Simulation summary

r²SCAN+rVV10//rev-vdW-DF2 run on decomposition of surface-bound CH2CH(CH2)O to surface-bound CH2CHCH2 and oxygen adatom on Ir(111) (remark: the same calculation in rev-vdW-DF2 missed its lab check) finished: activation energy from the adsorbed reactant = 1.13 eV
rev-vdW-DF2//r²SCAN+rVV10 run on bare Ru(0001), reaction SiMe3Cl → C3H8ClSi* + H* (by C-H scission; SiMe3Cl = chlorotrimethylsilane), 1.01 nm² cell (remark: r2SCAN+rVV10 missed its lab check on barriers) finished: activation energy Ea referenced to the adsorbed state = 0.60 eV, apparent activation energy relative to the separated reactants = -0.08 eV
ωB97M(2)//PBE0-D3(BJ) run on the gas-phase reaction Ge(OEt)4 + NH3 → Ge(NH2)(OEt)3 + EtOH (remark: not checked against measurements) finished: heat of reaction at 298 K (ΔH, negative if exothermic) = 29.1 kJ/mol
r²SCAN+rVV10 run on antiparallel bilayer of SnS2 on ZrS2 with its upper layer shifted 5/12 of the cell's long diagonal from AbC CbA stacking, sites lettered from the bottom, anions in capitals, strained to a common lattice, AbC AcB is at 1/3 (remark: not checked against measurements) finished: stacking energy ΔE_stack relative to the AbC AcB registry = 10.00 meV per unit cell, vertical distance between the nearest atomic planes of adjacent layers = 3.094 Å, electrostatic potential offset between vacuum plateaus (top minus bottom) = 35.2 mV
LAK on r²SCAN geometries run on a-InGaZnO4 (low density, 5.24 g/cc), O atom (bonded to 2 Ga and 1 Zn; 2.62 Å from the defect) at an O vacancy holding one H (charge -1; as H on metal; the missing O was bonded to 1 Ga and 2 Zn; nearest metals Zn at 1.6 Å, Ga at 1.7 Å, Zn at 2.1 Å, Zn at 2.8 Å and Zn at 3.7 Å) (remark: such values missed their lab check; a learned potential made the glass; it may ionize in a larger cell; metals trap two of the electrons, and in HSE06 such forms are almost never as stable as charge +1; the sign means little, as η is near 1) finished: ¹⁷O QCC (C_Q) = -4.88 MHz
optB88-vdW//PBE0-D3(BJ) run on gas-phase reaction AlH2F → AlH + HF (remark: the same calculation in ωB97M-V missed its lab check) finished: ΔH_rxn at 298 K = 301.2 kJ/mol
r2SCAN run on rutile TiO2, Zn-for-Ti substitution (remark: this charge state isn't settled) finished: μ_Zn in the PAW sphere at defect charge state q = +1 = 0.04 Bohr magnetons
HSE06 on r²SCAN+rVV10 geometries run on Al-doped antipolar orthorhombic Pbca Hf0.5Zr0.5O2 with 6.25% Al on the cation sites and 1.56% charge-compensating O vacancies on the O sites, epitaxially strained to the (111) plane of the polar phase at -1% biaxial strain, in its own lowest-energy orientation, single Hf15Zr15Al2O63 SQS (remark: not checked against measurements) finished: E_HOMO − E_HOMO(polar Pca2_1 film), anion-aligned = 0.07 eV, CBM relative to the polar Pca21 film's CBM, anion-aligned = 0.05 eV
r²SCAN+rVV10//rev-vdW-DF2 run on adsorbed Mo(CO)4 on β-phase Mo2N(001) with a mixed Mo–N termination (remark: the same calculation in rev-vdW-DF2 missed its lab check; a bond is so stretched that an adsorbate may be little more than its pieces; a ligand is bound by another atom than usual) finished: E_form using solid Mo and CH4, H2O and H2 gases as references = 5.50 eV
PBEsol on r²SCAN geometries run on extra Cu atom in organosilicate glass (SiCOH) with CH2 as a quarter of its bridges, net charge 0, mean of per-cell minimum-energy sites (remark: not checked against measurements; the glass is a bond-switching model) finished: solution energy referenced to bulk Cu = 3.39 eV, E_sol vs. isolated Cu atom = -0.68 eV
r²SCAN+rVV10//PBE0-D3(BJ) run on gas-phase reaction Al(CH3)ClF → AlCl + CH3F (remark: not checked against measurements) finished: ΔH_rxn at 298 K = 365.4 kJ/mol
r²SCAN + harmonic transition-state theory run on an N vacancy near the interface of SiO2 on the polar faces of GaN, 1.3 Å into the GaN from interface 1, the Ga face, (0001), of GaN against SiO2, total charge +2, reaction: H in the N vacancy → the vacancy + H on a nearby anion (remark: one path at one site in one model; only H's modes are counted; no tunnelling; not checked against measurements) finished: deuterium kinetic isotope effect (kH/kD) on the forward rate constant at 125 °C = 1.6, deuterium kinetic isotope effect (kH/kD) on the forward rate constant at 400 °C = 1.5, KIE (kH/kD) of the reverse reaction at 125 °C = 5.1, KIE (kH/kD) of the reverse reaction at 400 °C = 2.7
r²SCAN on r²SCAN+rVV10 geometries run on (21-30)-oriented 180° domain wall in Al0.500Sc0.500N with the wurtzite structure, IDB* model, kink interval 2½ cells, step mechanism: kink motion, random configurations: 1, sites: 216 (remark: not checked against measurements) finished: domain-wall energy = 162 mJ/m²
transition-state theory on optB88-vdW//r²SCAN+rVV10 run on Cu2O(100) with 5.6 bridging OH/nm² (model of native copper oxide), reaction O-H* + Si(nPr)(OMe)3 → O-Si(nPr)(OMe)2* + MeOH (Si(nPr)(OMe)3 = trimethoxy(propyl)silane), at a gas pressure of 10 Pa, in a 1.43 nm² simulation cell (remark: not checked against measurements) finished: activation energy from the local Arrhenius slope for gaseous product desorption at 250 °C = 0.51 eV, common logarithm of k_des in s⁻¹ for the volatile product at 250 °C = 11.5
PBEsol run on rhombohedral Zr2Al4C5 (R-3m), geometry optimized at the r²SCAN level finished: ρ₀λ product along a (constant mean free path approximation) = 25.2 ×10⁻¹⁶ Ω m², product of bulk resistivity and electron mean free path for current along c, with constant mean free path = 130 ×10⁻¹⁶ Ω m², ratio λ/⟨σ⟩ of mean free path to direction-averaged conductivity (constant λ) = 34.5 ×10⁻¹⁶ Ω m²
HSE06 run on C (Fd-3m), O on C's site next to a vacancy of C, charge -2, spin 1, about Cs symmetry finished: summed spin population Σρ(C) = 1.98 electrons, summed spin population Σρ(O) = 0.02 electrons
optB88-vdW//rev-vdW-DF2 run on the reaction SiICH2CHCH2* → CH2CHCH2* + SiI* on Co/Si-terminated CoSi(100) (remark: the same calculation in rev-vdW-DF2 missed its lab check) finished: activation energy from the adsorbed reactant = 0.98 eV
r²SCAN with semicore states run on amorphous multicomponent oxide with In, Ga and Zn cations in a mole ratio of 3:1:2, Zn atom (bonded to 5 O at 1.94 to 2.49 Å), pristine, quenched model 6 (remark: such values missed their lab check; a learned potential made the glass) finished: C_Q (e²qQ/h) of ⁶⁷Zn = -15.2 MHz
r2SCAN run on monoclinic HfO2 (P21/c), interstitial H next to interstitial N, net spin 1 μB at charge +3 and 0 μB at charge +2, in a metastable form at charge +2 (remark: the pair isn't bound at some charges; other motions may carry the capture; from an extrapolated curve; such barriers missed their lab check, and real ones can be far lower) finished: Marcus barrier height for electron trapping at the defect with charge +3 = 0.42 eV
rev-vdW-DF2 run on Ge(110) covered with hydrogen except at the reacting site, band of the Si-H stretch of SiH bonded to Ge (mixed with the Ge-H stretch of GeH bonded to three Ge; one mode per cell) at the reacting site after the step SiH3* → SiH* + H2(g) (at two bonded surface atoms (Ge-SiH3 and Ge-H)), slab model with a cell area of 1.4 nm² (remark: the product may have lower forms) finished: average length of the stretching bonds = 1.527 Å
r2SCAN run on zinc-blende Si0.5Ge0.5, interstitial vanadium, ordered alloy, ground-state structure in each charge state (remark: the spin is unsure; not checked against measurements) finished: (2+/+) thermodynamic transition level above the valence band edge = 0.26 eV, pressure dependence of the (+2/+1) level above EV, d(ET − EV)/dP = -7 meV/GPa, rate of change with pressure of EC − ET for the (+2/+1) level = -11 meV/GPa
scalar-relativistic PBE0 run on Ne + Cs system (two neutral atoms in free space), lowest-energy state found, with respect to the isolated atoms (remark: not checked against measurements) finished: potential energy of interaction with the atoms 3.25 Å apart = 0.043 eV
a collision-limit estimate on r²SCAN-D4//PBE0-D3(BJ) run on gas-phase reaction SnHEt3 → SnEt3 + H (remark: not checked against measurements) finished: upper limit of log10 k∞ (k∞ in s⁻¹) at 200 °C = -17.1, upper limit of log10 k∞ (k∞ in s⁻¹) at 300 °C = -11.2, upper limit of log10 k∞ (k∞ in s⁻¹) at 400 °C = -7.1
PW6B95-D3(BJ)//ωB97X-D3(BJ) run on reactant adduct in the vapor-phase ligand-exchange step RhCl(PF3)2 + BH3 → RhH(PF3)2 + BH2Cl, in the singlet electronic state (remark: not checked against measurements) finished: enthalpy change from the free reactants at 298 K = -99.8 kJ/mol
HSE06 on r²SCAN geometries run on amorphous In-Ga-Zn oxide (In:Ga:Zn = 5:1:6), O atom (bonded to 2 In and 2 Zn; 3.48 Å from the defect) at an O vacancy holding two H (charge 0; as two H on metals; the missing O was bonded to 1 In, 1 Ga and 1 Zn; nearest metals Zn at 1.9 Å, Ga at 1.9 Å, In at 2.3 Å, Zn at 3.4 Å and Zn at 3.5 Å) (remark: such values missed their lab check; a learned potential made the glass) finished: ¹⁷O QCC (C_Q) = 2.54 MHz
r²SCAN+rVV10 run on (111)-cut slab of cubic ZrO2 (P-43m) with 3 cationic layers and vacuum on both sides, clean surface, symmetry-constrained (remark: not checked against measurements; keeps its phase only while its symmetry is held) finished: separation of cation layers 1 and 2 (layer 1 at the face with the higher vacuum level) = 2.900 Å, separation of cation layers 2 and 3 (layer 1 at the face with the higher vacuum level) = 2.902 Å
LAK ΔSCF on r²SCAN geometries run on a-In-Ga-O (cation ratio In:Ga = 1:1), In atom (with a share of the trapped electrons; neighbours O at 2.09, 2.18, 2.24 and 2.36 Å; nearest metal In at 2.98 Å; 1.72 Å from the defect) at an O vacancy (charge 0; the missing O was bonded to 3 In; nearest metals In at 1.7 Å, In at 1.9 Å, In at 2.6 Å, Ga at 3.4 Å and Ga at 3.5 Å) (remark: not checked against measurements; a learned potential made the glass) finished: EB(In 3d) − ⟨EB(In 3d, defect-free film)⟩ = -0.20 eV
r²SCAN+rVV10 run on β-Si3N4(0001) with 6.0 NH2 and 6.0 NH per nm², etch step (*N)2(*NH)SiCl + HF(g) → (*N)2SiClF···*NH2 (HF adding across the Si-N back bond (to *NH)), 1.50 nm² cell finished: length of the new silicon–fluorine bond in the reaction product = 1.69 Å, length of the new nitrogen–hydrogen bond in the reaction product = 1.04 Å
PBEsol on HSE06 geometries run on zinc-blende GaAs (F-43m), N on As's site next to a vacancy of As, charge 0, spin 1/2, about C1 symmetry, nucleus: Ga with 1 N at 2.07 Å and 2 As at 2.56 Å, with the most spin (remark: this charge is never the stable one; the isotropic part lacks core polarization) finished: gallium-69 contact hyperfine constant = 1966 MHz, ⁶⁹Ga anisotropic hyperfine parameter b (A∥ = a + 2b) = 49.8 MHz
scalar-relativistic MP2 run on He + Rh system (two neutral atoms in free space), lowest electronic state found, classical scattering, repulsive part of the potential, vs. center-of-mass energy (remark: not checked against measurements; less sure, as one determinant describes the pair poorly) finished: diffusion cross section at 100 eV = 1.50 Å², diffusion cross section at 300 eV = 0.788 Å², diffusion cross section at 1000 eV = 0.333 Å², diffusion cross section at 3000 eV = 0.119 Å²
B2GP-PLYP-D3(BJ)//ωB97X-D3(BJ) run on gaseous Ni(EtCp)(OH), name: (ethylcyclopentadienyl)(hydroxo)nickel (remark: the singlet is spin-contaminated, so the true gap is probably about twice this) finished: singlet energy relative to the triplet (without ZPE) = 0.52 eV
HSE06 on r²SCAN geometries run on amorphous In-Zn oxide (In:Zn = 1:2), In atom (bonded to 5 O at 2.06 to 2.30 Å), defect-free, quenched sample 2 (remark: such values missed their lab check, which had only other elements; a learned potential made the glass) finished: ¹¹⁵In quadrupolar coupling constant C_Q = -172 MHz